DFT results

| compound | system | theory | remark | energy difference between interstitial F and the most stable state of F there [eV] |
|---|---|---|---|---|
| F diffusion along the coherent interface of W(001) with TiN(001) | 1:1 lattice match, 0° rotation, strains of 5.9% and 5.9% in TiN | PBEsol | the same calculation in r2SCAN missed its lab check; an idealized interface; metastable, as the host can rebuild around the defect | 0.00 |